Formula	Space group	Functional	Atomic volume [Å³ per atom]
SnCu2Cl6	R-3	DFT (LDA)	21